RPBE gives magnesium diffusion in bulk face-centered cubic copper (remark: the same calculation in r2SCAN missed its lab check) an E_m of the Mg–vacancy complex on Cu sites of 0.66 eV.